When beryllium on the gallium site in monoclinic Ga2O3 (charge +1, spin 1, on the Ga site with 4 O at a mean 1.84 Å, about C1 symmetry, nucleus: Ga with 6 O at 1.91 to 2.13 Å, 4.25 Å from the atom with the most spin) is calculated with r²SCAN on HSE06 geometries (remark: a lower, rearranged state exists), the nuclear quadrupole coupling constant (NQCC) of gallium-69 is 15.0 MHz and the integrated spin magnetization in the atom's Voronoi volume is -0.006 electrons.
When calcium on the gallium site paired with beryllium on the gallium site in GaN (charge -1, spin 1/2, about C1 symmetry, nucleus: Ga with 4 N at 1.94 to 1.96 Å, 4.46 Å from the atom with the most spin) is calculated with HSE06 hybrid DFT (remark: the sign means little, as η is near 1), the nuclear quadrupole coupling constant (NQCC) of gallium-69 is -3.82 MHz and the EFG asymmetry (Vxx − Vyy)/Vzz is 0.99.